Fe4 Nb1 Rh1 in F-43m was studied in DFT (r2SCAN), where its formation energy from the elements equals -0.09 eV per atom.

Within DFT (r2SCAN), Cl1 F1 O1 Pb2 in Cmme is found to have a formation energy from the elements of -1.77 eV per atom.

Li2PmErSe4 in P2/m was studied in DFT (r2SCAN), where its formation energy from the elements equals -1.94 eV per atom.

Within r²SCAN+rVV10, Nb1 S3 in P2_1/c is found to have a formation energy from the elements of -0.95 eV per atom.